Q: What does RPBE give for C substituting for Si at the (113) twin boundary in C54 TiSi2 (one solute atom per 0.72 nm², with a the shortest axis and c the longest) (remark: not checked against measurements; the fracture surfaces are metastable)?
A: The Rice-Wang strengthening energy per solute atom (positive = strengthening, negative = embrittling), solute in its most stable site on either fracture surface is -0.88 eV.

Task: estimate the RPBE result for fcc Cu symmetric tilt Σ5 (310)/[001] GB with P solute (one solute per 0.81 nm² of boundary area) (remark: only its sign in r2SCAN was checked against measurements).
Answer: free-surface minus interface segregation energy per solute atom (Rice-Wang, negative = embrittling), with the solute at its as-cleaved surface site -0.47 eV

Task: estimate the RPBE result for bcc Mo Σ3 (112)[1-10] symmetric tilt grain boundary containing F solute (one solute per 0.73 nm² of boundary area) (remark: only its sign in r2SCAN was checked against measurements).
Answer: Rice-Wang strengthening energy per solute atom (positive = strengthening, negative = embrittling), solute in its most stable site on either fracture surface -5.14 eV

Q: What does GGA-PBEsol give for Ir (fcc) sigma-7 (321)[-111] symmetric tilt grain boundary with N solute (one solute per 0.83 nm² of boundary area) (remark: only its sign in r2SCAN was checked against measurements)?
A: The Rice-Wang strengthening energy per solute atom (positive = strengthening, negative = embrittling), solute in its most stable site on either fracture surface is -2.17 eV.

Task: estimate the GGA-PBEsol result for interfacial Ru in the Cu(111)/Ti-TiN(111) coincidence interface (Ti-terminated TiN) (solute coverage 1 atom per 0.66 nm², 4:3 coincidence cell, 30° rotation, TiN strained -2.4% and -2.4%) (remark: the same calculation in r2SCAN missed its lab check; an idealized interface, with no sites tried inside the TiN; the conductor would break within itself first).
Answer: Rice-Wang change in work of separation per solute atom, solute on the TiN fracture surface (negative if embrittling) 0.26 eV

Q: What does r²SCAN give for interfacial Ag at coincident Cu(111)/w-AlN(000-1) (N-terminated) (solute coverage 1 atom per 0.72 nm², 13:9 coincidence cell, 13.9° rotation, AlN strained -2.2% and -2.2%) (remark: this method missed its lab check; an idealized interface, with no sites tried inside the AlN; the fracture surfaces are metastable; the conductor would break within itself first)?
A: The Rice-Wang change in work of separation per solute atom, solute on the Cu fracture surface (negative if embrittling) is -0.57 eV and the solute-induced change in work of separation, with the solute on the Cu side after fracture is -0.13 J/m2.

Task: estimate the RPBE result for the Σ5 (310)[001] symmetric tilt coincidence-site-lattice boundary in CsCl-type IrAl with Si occupying the Al site (one solute per 0.85 nm² of boundary area) (remark: not checked against measurements).
Answer: Rice-Wang strengthening energy per solute atom (positive = strengthening, negative = embrittling), solute in its most stable site on either fracture surface -0.64 eV

Task: estimate the RPBE+D4 result for S substituting for Al at the coincidence interface of Al3Sc(111) with two sheets of graphene (one solute atom per 0.87 nm², matched at 3:16 surface cells, rotated by 30°, graphene strained by 1.8% and 1.8%) (remark: the same calculation in r2SCAN missed its lab check; an idealized interface, with no sites tried inside the graphene).
Answer: Rice-Wang change in work of separation per solute atom, solute on the Al3Sc fracture surface (negative if embrittling) 0.03 eV

Q: What does r²SCAN give for Cl segregant at the N-terminated Cu(111)/WC-type TaN(0001) coincidence interface (solute coverage 1 atom per 0.66 nm², 4:3 coincidence cell, 30° rotation, TaN strained -0.6% and -0.6%) (remark: this method missed its lab check; an idealized interface, with no sites tried inside the TaN; the fracture surfaces are metastable; the host has moments that may be an artifact)?
A: The Rice-Wang change in work of separation per solute atom, solute on the Cu fracture surface (negative if embrittling) is -3.57 eV and the solute-induced change in work of separation, with the solute on the Cu side after fracture is -0.86 J/m2.

Task: estimate the GGA-PBEsol result for H segregant at the N-terminated Rh(111)/WC-type TaN(0001) coincidence interface (solute coverage 1 atom per 1.00 nm², 16:13 coincidence cell, 13.9° rotation, TaN strained 1.5% and 1.5%) (remark: the same calculation in r2SCAN missed its lab check; an idealized interface, with no sites tried inside the TaN; the fracture surfaces are metastable).
Answer: Rice-Wang change in work of separation per solute atom, solute on the TaN fracture surface (negative if embrittling) -1.34 eV

Q: What does r²SCAN give for tin at the coincidence-lattice interface of molybdenum (110) with the titanium-terminated (111) face of TiN (solute coverage 1 atom per 0.98 nm², 14:13 coincidence cell, 0.8° rotation, TiN strained 0.2% and -2.7%) (remark: this method missed its lab check; an idealized interface, with no sites tried inside the TiN)?
A: The Rice-Wang change in work of separation per solute atom, solute on the TiN fracture surface (negative if embrittling) is -0.86 eV and the change in work of separation per unit area, solute on the TiN fracture surface is -0.14 J/m2.

Q: What does rev-vdW-DF2 give for interstitial H at the coincidence interface of Si-terminated CoSi2(111) with two sheets of graphene (1 solute per 1.10 nm², 3:7 surface-cell coincidence, twist 10.9°, graphene strain 0.1% and 0.1%) (remark: the same calculation in r2SCAN missed its lab check; an idealized interface, with no sites tried inside the graphene)?
A: The Rice-Wang change in work of separation per solute atom, solute on the CoSi2 fracture surface (negative if embrittling) is 0.01 eV.